Computed values

At the DFT-HSE06 level, AgPtCl6 (space group C2/c, #15) shows a maximum absolute local magnetic moment on Ag (atomic-sphere integration) of 0.41 μ_B and a maximum absolute local magnetic moment on Cl (atomic-sphere integration) of 0.14 μ_B.